Calculated properties

r2SCAN+rVV10 predicts that a neutral Ni vacancy (site 1 of 2) in WNi3 (space group I4/mmm) (36-atom cell) has a density of states within about 0.4 eV of the Fermi energy of 0.648 states/eV per atom.

r2SCAN gives Ca2VO3 (space group Immm) a max. atomic spin moment m_s of 2.335 μB.

PBEsol gives the (110) surface plane of chalcopyrite CuGaSe2 (5.9-Å-thick slab) an IP of 5.33 eV.

AM05 predicts that ordered Sn0.5Si0.5 (space group Cm) (remark: doubtful: it includes the strain energy of another functional's geometry) has a ΔE_f of 0.14 eV atom⁻¹.

PBEsol predicts that Mn12W2CrFe (space group Imm2) has a net spin moment of 0.79 Bohr magnetons per atom.

HSE06 gives Sn substituting for Ge in GeO2 (space group Ima2) (25% Sn) a theoretical widest gap in the density of states around E_F of 5.014 eV and a theoretical highest occupied to lowest unoccupied eigenvalue gap of 5.014 eV. Experiment gives undoped GeO2 (amorphous) an optical gap of 5.6 eV (absorption edge, fused glass).

r2SCAN predicts that the neutral point defect V_{Ag} in Au2AgAl (space group P4/mmm) (32-atom supercell) has a density of states within about 0.4 eV of the Fermi energy of 0.273 states/eV per atom.

PBEsol predicts that the neutral point defect Ca_{Ba} in Ba2CaFeO6 (space group Fm-3m) (30-atom supercell) has a density of states within about 0.4 eV of the Fermi energy of 0.524 states/eV per atom, a spin polarisation in the vicinity of the Fermi level of -43.00 %, a net spin magnetic moment per cell of 12 μB and a max. atomic spin moment m_s of 2.206 μB.

r2SCAN predicts that the neutral point defect v_{I} in Cs2NaVI6 (space group P-3m1) (30-atom supercell) has a spin polarisation in the vicinity of the Fermi level of 99.69 %, a net spin magnetic moment per cell of 7 μB and a max. atomic spin moment m_s of 2.398 μB.

PBEsol gives the (010) surface plane of MnPt5Ni6 (space group Cmmm) (16.8-Å-thick slab) an average nearest-neighbor distance of 2.545 angstrom, an extent of the slab's atomic coordinates along the surface normal of 15.00 angstrom and a shortest interatomic distance of 2.474 angstrom.

PBEsol gives the (001) surface plane of ordered Zr0.5Ti0.5O2 (space group C2/m) (14.4-Å-thick slab) an electron affinity χ of 3.65 eV.

PBEsol predicts that Ag2SnSSe2 (space group Cmc2_1) has a minimum optical phonon frequency ω_min at the Γ point (imaginary modes negative) of 25.93 1/cm.

PBEsol+SOC predicts that UAg2Tl2Se4 (space group C2/m) has a density of states within about 0.2 eV of the Fermi energy of 0.712 states/eV per atom, a max. atomic spin moment m_s of 1.623 μB and a maximum absolute site-resolved orbital moment m_orb of 2.464 μB.

PBEsol gives the (010) surface of Ti6RuCu5 (space group Cmm2) (6.5 Å film) a theoretical bandgap of 0.00 eV.

HSE06 predicts that the neutral point defect V_{Ga} (4-fold site) in Ba5Ga5Si (space group P-6m2) (33-atom supercell) has a density of states within about 0.4 eV of the Fermi energy of 0.265 states/eV per atom.

r2SCAN predicts that Sr2Ni3RuGe4 (space group C222) has a mean atomic volume of 18.2 Å^3/atom.

HSE06 gives the (100) surface plane of D022 NbAl3 (5.7-Å-thick slab) a vacuum work function of 4.45 eV.

HSE06 gives the point defect Sb_{Ti} in Li2Ag2TiS4 (space group I-42m) (substituted fraction x = 1/4) an a-axis lattice constant of 6.002 angstrom, a c of 10.95 angstrom, an average distance from the impurity site to the 4 nearest atoms of 2.476 angstrom and an atomic volume change ΔΩ/Ω_0 of 2.532 %.

rVV10 gives Ba6GaBiSb (space group P-6) a density of states within about 0.4 eV of the Fermi energy of 1.057 states/eV per atom.

PBEsol gives Sn2Si5C (space group Pm) a ΔE_f of 0.31 eV atom⁻¹.

r2SCAN gives the (010) surface plane of TiCoAl4 (space group Amm2) (7.8-Å-thick slab) a density of states within about 0.2 eV of the Fermi energy of 0.599 states/eV per atom.

PBEsol predicts that VWN2 (space group P3m1) has a density of states within about 0.4 eV of the Fermi energy of 0.415 states/eV per atom.

MGGAC predicts that PdNi7Ge2Si6 (space group Pm) has a density of states within about 0.4 eV of the Fermi energy of 0.282 states/eV per atom.

r2SCAN+D3(BJ) predicts that a neutral Zn vacancy (site 1 of 2) in TaPd5Zn4 (space group P4/mmm) (40-atom cell) has a density of states within about 0.4 eV of the Fermi energy of 0.325 states/eV per atom.

vdW-DF2 predicts that YScGe4 (space group P2/c) (remark: doubtful: it includes the strain energy of another functional's geometry) has a ΔE_mix vs. I41/amd YGe2 and I41/amd ScGe2 of 14.33 meV per atom.

LDA gives Sr4PdAu3Zn4 (space group Pm) a density of states within about 0.4 eV of the Fermi energy of 0.532 states/eV per atom.

PBEsol gives NaLi3Po4Se4S4 (space group C222) a volumetric mass density of 5.849 g/cc, an average nearest-neighbor distance of 2.773 angstrom, an a-axis lattice constant of 8.204 angstrom, a b-axis length of 11.21 angstrom, a c of 8.171 angstrom and an average distance from Na to its 6 nearest neighbors of 2.963 angstrom.

BEEF-vdW predicts that the (100) surface plane of ScBiS3 (space group P2_1/m) (6.1-Å-thick slab) (remark: doubtful: it includes the strain energy of another functional's geometry) has an E_surf of 0.38 J/m².

HSE06 gives the neutral point defect V_{O} (site 3 of 3) in melilite-type Sr2MnGe2O7 (supercell size: 48 atoms, reference: pure elements) a formation enthalpy of 3.60 eV.

N12 gives the neutral point defect V_{Ti} in TiMn2Al (space group Fm-3m) (32-atom supercell) (remark: doubtful) a density of states within about 0.4 eV of the Fermi energy of 0.853 states/eV per atom, a spin polarisation in the vicinity of the Fermi level of -57.92 %, a net spin magnetic moment per cell of 26.37 μB and a max. atomic spin moment m_s of 2.190 μB.

PBEsol gives Ir substituting for Rh in Hf3Rh2Co (space group P4/mmm) (12.5% Ir) (remark: doubtful: the cells may be in different spin or electronic states, so their differences needn't come from the stated change) an a-axis lattice constant of 3.169 angstrom, a c of 9.741 angstrom, an average distance from the impurity site to the 14 nearest atoms of 2.971 angstrom and an atomic volume change ΔΩ/Ω_0 of 0.371 %.

HSE06 gives Ca3InN3 (space group Cmcm) a ΔE_f of -0.54 eV atom⁻¹.